Computed values

r²SCAN run on La6PtAg5 (space group Cmmm), (001) surface, ending in half a plane of Ag over 3 La finished: work function Φ = 3.50 eV
r²SCAN run on η2-CuAl (space group C2/m), (010) surface, ending in CuAl over CuAl finished: work function Φ = 4.74 eV
r²SCAN run on triclinic Zr₇S₁₂ (001) surface (space group P1̄), terminated by 6 S over Zr and 4 Zr finished: work function Φ = 5.27 eV
r²SCAN run on antiperovskite Ni₃InN (111) surface, terminated by a half layer of N over Ni₃In finished: work function Φ = 4.85 eV